orthorhombic BiSbSe$_3$ (Pnma, #62), temperature: 300, carriers: electrons, doping: 19 by phonons at Γ and the response to a field (r2SCAN+rVV10) -> static dielectric constant used in AMSET 73.3, effective polar phonon energy 18 meV
Zr$_4$BC$_3$ (Pm$\bar{3}$m, #221), spin-restricted by r²SCAN -> calculated E$_g$ 0.0 eV
Rb$_2$TiO$_3$ (Cmce, #64), spin-restricted by r2SCAN+rVV10 -> volumetric mass density 3.79 g/cm3, cohesive energy (E$_{coh}$) 5.16 eV atom⁻¹
Sc$_6$Hf$_{30}$N$_{24}$F (P1, #1), spin-restricted by r²SCAN -> volumetric mass density 11.91 g/cm3, cohesive energy (E$_{coh}$) 7.05 eV atom⁻¹, N(E$_F$) 0.37 per eV per atom
Ca$_2$AlVO$_5$ (Ima2, #46) by r²SCAN -> mean atomic volume 12 Å³ per atom
Pd$_4$PbGeAs$_2$ (Imm2, #44) by r2SCAN+rVV10 -> formation energy -0.4 eV atom⁻¹
Lu$_4$Al$_2$O$_9$ (P2$_1$/c, #14), (011) facet by r²SCAN -> surface energy σ 1.5 J/m2
Sr$_2$MgP$_2$ (Cmc2$_1$, #36) by HSE06 -> calculated E$_g$ 2.0 eV
KTlGeTe5 (I4/mcm) by the study of doping limits (r2SCAN+rVV10, against HSE06's band edges) -> lowest Fermi level attainable by p-type doping, referenced to the VBM -0.38 eV, E$_{CBM}$ − E$_{pin}$ for n-type doping -0.10 eV, min(n-type doping limit below CBM, p-type doping limit above VBM) -0.38 eV
Ge3As2P (C2/m) by r2SCAN+rVV10 -> volumetric mass density 4.83 g/cm3, signed distance to the hull of all other phases (positive above) 1 meV atom⁻¹, cohesive energy (E$_{coh}$) 3.68 eV atom⁻¹
TiPd$_5$Si (P4/mmm, #123), (113) facet by r²SCAN -> surface energy σ 1.8 J/m2
Rb$_2$Ag$_2$HfSe$_4$ (C222, #21) by r2SCAN+rVV10 -> magnetic moment 0.0 Bohr magnetons per atom
CaO, spin-restricted by r2SCANh -> calculated E$_g$ 5.1 eV; vs measured: CaO (rocksalt, Fm-3m): band gap = 6.9 eV
Mg3In5 (Cmmm) by r²SCAN -> magnetic moment 0.0 Bohr magnetons per atom
LiSr$_4$B$_3$N$_6$ (Im$\bar{3}$m, #229) by HSEsol -> calculated min. direct gap 4.19 eV, volumetric mass density 3.92 g/cm3, signed distance to the hull of all other phases (positive above) -40 meV atom⁻¹; vs measured: density = 3.797 g/cm³ (cubic, X-ray density)
Fe$_2$CoAl (Immm, #71) by r²SCAN -> magnetic moment 1.6 Bohr magnetons per atom
ordered HgTe$_{0.8}$Se$_{0.2}$ (R3m, #160) by r2SCAN+rVV10 -> magnetic moment 0.0 Bohr magnetons per atom
BiSb$_2$Te$_3$ (P$\bar{3}$m1, #164) by HSE06 -> mean atomic volume 34 Å³ per atom
CaCuGe$_2$ (Cmcm, #63), (131) facet by r²SCAN -> E$_{ads}$ of H$_2$O (r2SCAN) -0.81 eV, E$_{ads}$ of NH$_3$ (r2SCAN) -0.90 eV, r2SCAN adsorption energy difference (H$_2$O minus NH$_3$) 0.091 eV
Sc$_3$TeSe (P2$_1$/m, #11), (20$\bar{1}$) facet by r²SCAN -> surface energy σ 0.8 J/m2
K$_2$TiO$_3$ (Pnma, #62) by r2SCAN+rVV10 -> formation energy -2.6 eV atom⁻¹; vs measured: K2TiO3 (Cmcm): formation enthalpy = -1610 kJ/mol
Ca6Si2O (P21/c) by r2SCAN+rVV10 -> calculated E$_g$ 0.5 eV
SrMg$_8$Hg$_3$S$_{12}$ (P1, #1) by r2SCANh -> formation energy -1.3 eV atom⁻¹
NdMnO3 (Pnma) by r²SCAN -> compression modulus 171 GPa